SevenNet-0 (machine-learned potential) gives La2CuSi (space group Amm2, orthorhombic) (remark: without LO-TO splitting) a highest zone-center phonon of 227 cm⁻¹.
DFT (PBEsol) predicts that normal spinel MgAl2O4 (+0.8% uniaxial strain parallel to [110]) has an energy relative to the unstrained cell of 0.444 meV/atom and a uniaxial stress, positive in tension of 2.056 GPa.
BEEF-vdW predicts that BiLuO3 (space group R3c, rhombohedral) has a computed band gap of 3.23 eV.
DFT (PBEsol) predicts that Lu2BiSbO6 (space group R3, rhombohedral) has a longitudinal speed of sound in a polycrystal of 3.050 km/s, a transverse speed of sound in a polycrystal of 1.884 km/s and an elastic Debye temperature of 249.1 K.
optB88-vdW predicts that RhPt2Mg3 (space group P4/mmm, tetragonal) has a computed band gap of 0.00 eV.
DFT (r2SCAN) predicts that ScGaAlN3 (space group Imm2, orthorhombic) has a lattice constant a of 3.004 Å, a lattice constant b of 4.352 Å, a lattice constant c of 8.984 Å, a density of 5.194 g/cm³, a mean distance to the nearest neighbour of 2.069 Å and a shortest distance from N to its first shell of neighbours of 2.029 Å.
DFT (PBEsol) gives Ni2CoIn3 (space group Cmmm, orthorhombic) (at the lattice parameters of Ni2AuIn3) a magnetic moment of 0.09 μB per atom.
DFT (PBEsol) predicts that Pb4S2SeTe (space group P4mm, tetragonal) (ε = +4.5% along [100], all other strain components zero) has an energy relative to the unstrained cell of 14.72 meV/atom and a uniaxial stress, positive in tension of 3.519 GPa.
DFT (PBEsol) gives PtTe (space group P42/mmc, tetragonal) a density of states within about 0.2 eV of the Fermi level of 0.126 states/eV per atom, a Drude plasma energy (mean over directions) of 1.533 eV, a Drude plasma energy (in the basal plane) of 1.204 eV, a Drude plasma energy (along c) of 2.038 eV, a resistivity times mean free path, ρλ (mean over directions) of 105.7 10⁻¹⁶ Ω m² and a resistivity times mean free path, ρλ (in the basal plane) of 156.6 10⁻¹⁶ Ω m².
DFT (PBEsol) predicts that Ta4ZrNbC2N4 (space group Cm, monoclinic) has a density of states within about 0.4 eV of the Fermi level of 0.348 states/eV per atom, a shear modulus (Hill average) of 146.3 GPa, a Young's modulus (Hill average) of 374.8 GPa, a highest zone-centre vibration of the computed cell of 732.0 cm⁻¹, an energy of mixing from Ta2NbCN2 and Ta2ZrCN2 in the Pm structure of 1.657 meV/atom and a Poisson's ratio (Hill average) of 0.281.
MACE-MPA-0 (machine-learned potential) gives LaYInCd (space group F-43m, cubic) a longitudinal speed of sound in a polycrystal of 3.478 km/s, a transverse speed of sound in a polycrystal of 1.809 km/s and an elastic Debye temperature of 196.9 K.
r2SCAN+rVV10 predicts that TlCuS (space group P4/nmm, tetragonal) has a volume of 20.5 Å³ per atom.